Simulation summary

La₂Cu₃ZnAl₄ in P4̄m2 by DFT-r2SCAN => λ at the reflectance dip 660 nm, R_min at the reflectivity dip 47 %
La₃Y₂Mg in P4/mmm by DFT-r2SCAN => La 5d electron count per atom (filled states) 2.5, lanthanum 5d band centre (filled states only, Fermi level at zero) -1.03 eV, La 4f electron count per atom (filled states) 0.1, lanthanum 4f band centre (filled states only, Fermi level at zero) -0.62 eV, Y 4d electron count per atom (filled states) 1.8, yttrium 4d band centre (filled states only, Fermi level at zero) -0.84 eV
Y₂CuSi₃ in Fmmm by DFT-r2SCAN => volume per atom 19 Å^3/atom
MgIr2Ga in Fm-3m by DFT-r2SCAN => volume per atom 14 Å^3/atom